DFT results

crystal, symmetry, case, functional, remark, result
amorphous HfO2 with 6.7 OH per nm², -, "tetrakis(dimethylamido)hafnium adsorbed on a full inhibitor layer of butylamine (bound by BuNH2 + OH* → C4H10N* + H2O; 4.2 per nm²), 1.19 nm² cell, gas at 10 Pa", transition-state theory on rev-vdW-DF2//r2SCAN+rVV10, not checked against measurements; one patch of a glass that a learned potential made; with estimated vibrations, "log10(equilibrium coverage) of the molecularly adsorbed species at 250 °C, as a fraction of sites and with reactions neglected -9.9"
Rh3ScC, "Pm-3m, No. 221", r2SCAN-optimized geometry, HSE06 + Boltzmann transport with a constant relaxation time, "the same calculation in r2SCAN missed its lab check on Hall coefficients for a constant mean free path; its Fermi surface is small, so slight doping could change this greatly", low-field Hall coefficient R_0 at T = 295 K 234 ×10⁻¹⁰ m³/C
a-Si3N4 slab terminated by NH2 (4.3 nm⁻²) and NH (4.3 nm⁻²), -, "reaction WF6 → WF5* + F* (opening one of the surface's Si-N bonds), at a gas pressure of 10 Pa, in a 1.16 nm² simulation cell", transition-state theory on optB88-vdW//r2SCAN+rVV10, r2SCAN+rVV10 missed its lab check on sticking probabilities; a higher saddle may lie on the way; an unconfirmed saddle; its edge-sharing tetrahedra may be unusually reactive; one patch of a glass that a learned potential made; the adsorbed molecule has a nearly broken bond; the slab has a lower form; with estimated vibrations, "activation energy for reaction out of the adsorbed state from the Arrhenius equation at 250 °C 0.72 eV; log10[k(250 °C)/s⁻¹] for the adsorbed precursor state reacting 8.9; lg(r_f / s⁻¹) per site, reverse reaction excluded, T = 250 °C 3.9"
gas-phase reaction MgCp(NEtMe) → MgCp + NEtMe, -, -, r2SCAN-D4//PBE0-D3(BJ), not checked against measurements, DH_298 (bond dissociation enthalpy) 262.2 kJ/mol